{"compound": "Ba2BrNi2", "space_group": "P-6m2", "method": "r2SCAN meta-GGA", "remark": "the magnetic order is undecided", "magnetic moment per atom [μB per atom]": 0.11}